DFT results

Task: estimate the r2SCAN+rVV10 result for InTh$_5$Te$_4$(115) surface (Pmma).
Answer: WF 2.93 eV

Q: What does r2SCAN+U give for hafnium pyrovanadate (Pa-3) (element: Li)?
A: The Li insertion capacity is 17 mAh/g.

Task: estimate the HSE06+D3 result for Rb$_2$LiAgTeS (P2/m).
Answer: total magnetic moment per atom 0.00 μ_B/atom

Q: What does r2SCAN+U give for spinel MnFe2O4 (Fd-3m)?
A: The compression modulus is 172 GPa.
Experimentally, it has a bulk modulus of 185 GPa (spinel).

Task: estimate the r2SCAN+U result for AgFeO$_3$ (Cmcm).
Answer: total magnetic moment per atom 0.00 μ_B/atom

Q: What does DFT-r2SCAN give for NiCu$_{31}$Ge$_4$ (Pm)?
A: The formation energy is 0.02 eV per atom.

Q: What does DFT-HSE06 give for In$_3$RhO$_6$ (Ia-3)?
A: The calculated E$_g$^dir is 2.49 eV.

Q: What does r2SCAN+rVV10 give for (CO$_2$)$_5$(BCl$_3$) (R3)?
A: The volume per atom is 18.0 Å^3/atom.

Task: estimate the r2SCAN+rVV10 result for aluminum monoselenide(0001) surface (R3m).
Answer: surface energy σ 0.12 J/m²

Task: estimate the DFT-r2SCAN result for LiSi$_2$N$_3$ (Cmc2$_1$).
Answer: modulus of rigidity 132 GPa and Young's modulus E 314 GPa

Q: What does r2SCAN+rVV10 give for Rb$_2$TeCl$_4$(112) surface (I4/mmm)?
A: The surface energy σ is 0.19 J/m².

Q: What does DFT-r2SCAN give for MnRh$_5$Al$_2$ (P4/mmm)?
A: The modulus of rigidity is 92 GPa and the Young's modulus E is 241 GPa.